Calculated properties

## clean TiN(100), reaction Ru(EtCp)(NC4H4) → C11H12NRu* + H* (by C-H scission, on the surface's metal atoms; Ru(EtCp)(NC4H4) = (ethylcyclopentadienyl)(pyrrolyl)ruthenium) at a full inhibitor layer of butanethiol (bound by BuSH → C4H9S* + ½ H2; 5.6 per nm²), lateral cell area 1.78 nm², under 10 Pa of gas
transition-state theory on optB88-vdW//r2SCAN+rVV10 results
remark: not checked against measurements; a structure isn't fully relaxed; from a constrained structure, not a true saddle; its electronic state is in doubt; the final products' energy is unknown; the inhibitors move aside, over an unknown barrier; the reference layer relaxed to a lower form; with estimated vibrations
log10 of the net rate per site in s⁻¹, ignoring competing reactions (150 °C): -68.7
log10 of the net rate per site in s⁻¹, ignoring competing reactions (250 °C): -55.8
log10 of the net rate per site in s⁻¹, ignoring competing reactions (350 °C): -46.9

## bare a-HfO2, reaction MoF6 → MoF5* + F*, lateral cell area 1.19 nm², under 10 Pa of gas
transition-state theory on rev-vdW-DF2//r2SCAN+rVV10 results
remark: this method missed its lab check on sticking probabilities; a higher saddle may lie on the way; a lower, reacted state exists; an upper limit; includes a rearrangement of the surface; no saddle was found; one patch of a glass that a learned potential made
log10 of the net rate per site in s⁻¹, ignoring competing reactions (150 °C): 4.2
log10 of the net rate per site in s⁻¹, ignoring competing reactions (250 °C): 4.2
log10 of the net rate per site in s⁻¹, ignoring competing reactions (350 °C): 4.2
log10 of the net rate per site in s⁻¹, ignoring competing reactions (450 °C): 4.1

## α-cristobalite SiO2(101) slab terminated with OCH3 at 4.9 groups/nm², reaction Ru(tmm)(CO)3 → Ru(tmm)(CO)2* + CO (Ru(tmm)(CO)3 = tricarbonyl(trimethylenemethane)ruthenium), lateral cell area 1.63 nm², under 10 Pa of gas
transition-state theory on rev-vdW-DF2//r2SCAN+rVV10 results
remark: this method missed its lab check on sticking probabilities
log10 of the net rate per site in s⁻¹, ignoring competing reactions (150 °C): -18.3
log10 of the net rate per site in s⁻¹, ignoring competing reactions (250 °C): -14.9
log10 of the net rate per site in s⁻¹, ignoring competing reactions (350 °C): -12.5
log10 of the net rate per site in s⁻¹, ignoring competing reactions (450 °C): -10.7

## bare (110) face of tungsten, reaction MoCl5 → MoCl4* + Cl* at a full inhibitor layer of phenylphosphonic acid (bound by PhPO3H2 → PC6H6O3* + ½ H2; 2.0 per nm²), lateral cell area 1.48 nm², under 10 Pa of gas
transition-state theory on r2SCAN+rVV10 results
remark: not checked against measurements; from a constrained structure, not a true saddle; the adsorbed precursor is ionized, so this holds only at about one per cell; with estimated vibrations
log10 of the net rate per site in s⁻¹, ignoring competing reactions (250 °C): -12.5
log10 of the net rate per site in s⁻¹, ignoring competing reactions (400 °C): -7.2
log10 of the net rate per site in s⁻¹, ignoring competing reactions (550 °C): -3.8

## bare (0001) face of ruthenium, reaction C7H5O* + H2 → benzaldehyde + H* at a full inhibitor layer of benzaldehyde (bound by benzaldehyde → C7H5O* + ½ H2; 2.5 per nm²), lateral cell area 1.57 nm², under 10 Pa of gas
transition-state theory on optB88-vdW//r2SCAN+rVV10 results
remark: r2SCAN+rVV10 missed its lab check on layers' densities and losses; includes a rearrangement of the surface; the loss may only thin the layer
log10 of the net rate per site in s⁻¹, ignoring competing reactions (150 °C): -14.9
log10 of the net rate per site in s⁻¹, ignoring competing reactions (250 °C): -10.3
log10 of the net rate per site in s⁻¹, ignoring competing reactions (350 °C): -7.2
log10 of the net rate per site in s⁻¹, ignoring competing reactions (450 °C): -5.0

## bare (111) face of copper, reaction [C2H4S2]H* + Ru(EtCp)2 → [C2H4S2]Ru(EtCp)* + EtCpH (Ru(EtCp)2 = bis(ethylcyclopentadienyl)ruthenium) at a full inhibitor layer of 1,2-ethanedithiol (bound by ethanedithiol → C2H5S2* + ½ H2; 6.1 per nm²), lateral cell area 1.48 nm², under 10 Pa of gas
transition-state theory on optB88-vdW//r2SCAN+rVV10 results
remark: not checked against measurements; with estimated vibrations
log10 of the net rate per site in s⁻¹, ignoring competing reactions (150 °C): -7.9
log10 of the net rate per site in s⁻¹, ignoring competing reactions (250 °C): -6.5
log10 of the net rate per site in s⁻¹, ignoring competing reactions (350 °C): -5.5